Simulation summary

KRbU2O6 [Fm-3m]
functional: LDA
largest local magnetic moment (spin contribution): 0.947 μB

SrSc2FeO6 [R-3], substitutional ruthenium on the iron site (RuFe), 1 out of 4
functional: BEEF-vdW
remark: doubtful: it includes the strain energy of another functional's geometry
substitution energy E_sub: 1.6 eV

Ag8Cu [R-3]
functional: HISS
theoretical energy gap: 0.0 eV

Sc3Ru2Al(110) slab [P4/mmm], film thickness 9.1 Å
functional: r2SCAN
remark: doubtful
mean density of states in a window of roughly ±0.2 eV centred on E_F: 0.699 states/eV per atom

TeOF2 [Pca2_1]
functional: rVV10
theoretical largest E_g near the Fermi energy: 3.027 eV
theoretical gap between the highest occupied and lowest unoccupied levels: 3.027 eV

In2GeS(110) slab [I-42d], film thickness 8.5 Å
functional: r2SCAN
E_vac − E_VBM: 5.0 eV

Hf5Si3 [P6_3/mcm], substitutional zirconium on the hafnium site (ZrHf) (15-fold site), x_Zr = 10%
functional: HSE06
mean density of states in a window of roughly ±0.4 eV centred on E_F: 0.358 states/eV per atom

Ca8PN4(001) slab [F-43m], film thickness 5.2 Å
functional: vdW-DF-C09
remark: doubtful: it includes the strain energy of another functional's geometry
surface formation energy: 0.8 J/m2

MoCrC2 [P6_3/mmc], substitutional niobium on the chromium site (NbCr), 1 out of 8
functional: r2SCAN
mean density of states in a window of roughly ±0.4 eV centred on E_F: 0.546 states/eV per atom

B2 RuAl [Pm-3m], In substituting for Ru, 1 in 16
functional: HISS
mean density of states in a window of roughly ±0.4 eV centred on E_F: 0.349 states/eV per atom

CdHg5Se2Te4 [Cm], neutral Te-on-Se antisite (next to 4 Hg), 36-atom cell, from the pure elements
functional: PET-MAD-S 1.6 (machine-learned potential)
formation energy: 0.1 eV

Cs2Se(010) slab [Fdd2], film thickness 4.8 Å
functional: PBEsol+D3(BJ)
remark: doubtful: it includes the strain energy of another functional's geometry
surface formation energy: 0.2 J/m2